[optB88-vdW//rev-vdW-DF2] the reaction Al(CH3CH(CH2)CH3)3F* → Al(CH3CH(CH2)CH3)3* + F* on Al-terminated Al3Ti(110) (remark: this method puts whole depositions too far uphill): reaction energy with each species adsorbed separately = 0.66 eV
[rev-vdW-DF2] *CH2CHCCH2 → *CH2CHCCH + *H over Mo(110) (remark: not checked against measurements): reaction energy with each species adsorbed separately = -0.73 eV
[r²SCAN+rVV10//rev-vdW-DF2] CCO(a) → C2(a) + O(a) on the Rh(111) surface with a preadsorbed oxygen density of 7.9 atoms/nm², 1.01 nm² surface supercell (remark: not checked against measurements; the layer rearranges into a higher form than its reference, and a lower one may exist; the search may have missed a lower arrangement of the layer; the slab's lower magnetic state isn't used): reaction energy with each species adsorbed separately = 2.51 eV
[optB88-vdW//r²SCAN+rVV10] clean Ru(0001), reaction Hf(NMe2)4 → C8H23HfN4* + H* (by C-H scission; Hf(NMe2)4 = tetrakis(dimethylamido)hafnium) at a full inhibitor layer of pyridine (bound by pyridine → pyridine*; 2.5 per nm²), 1.57 nm² surface unit cell (remark: not checked against measurements; the inhibitors move aside, over an unknown barrier): reaction energy before product desorption, relative to the separated reactants = -0.29 eV
[r²SCAN+rVV10] (101) surface of α-cristobalite SiO2 at a coverage of 4.9 OCH3 nm⁻², reaction OMe* + aniline → NHPh* + MeOH, 1.63 nm² surface unit cell (remark: not checked against measurements): reaction energy before product desorption, relative to the separated reactants = -0.14 eV, E(separated products) − E(separated reactants) = 0.25 eV, desorption energy E_des of the gas-phase product = 0.39 eV
[PBE0-D3(BJ) on r²SCAN+rVV10 geometries] hydrogenated a-SiC containing 42 atom % H (Si40C44H60 supercell), reaction Si-H + H2 → Si-H + H2 of one molecule with one Si-H bond, r(Si–H) = 1.47 Å, one bond selected for low ETS, attacked Si CN = 1 (H) + 3 (C), leaving H CN = 1 (Si) (remark: the same calculation in r2SCAN+rVV10 missed its lab check on reaction energies; the glass is a bond-switching model; an exchange, so it measures only a rearrangement of the glass): overall reaction energy from the separated molecule and glass to the reacted glass and gaseous by-product (negative if exothermic) = 0.00 eV
[rev-vdW-DF2//r²SCAN+rVV10] model of the native oxide film on cobalt, wurtzite CoO(0001) with bridging OH at a surface density of 5.7 nm⁻², reaction O-H* + HfCl4 → O-HfCl3* + HCl at a full inhibitor layer of aniline (bound by aniline + OH* → C6H6N* + H2O; 3.6 per nm²), less one molecule per cell,, 1.40 nm² surface unit cell (remark: not checked against measurements; this method nearly closes the oxide's gap): E(separated products) − E(separated reactants) = -1.18 eV
[rev-vdW-DF2] *CH2N → *HCN + *H over Ni(111) (remark: not checked against measurements): reaction energy with each species adsorbed separately = -0.11 eV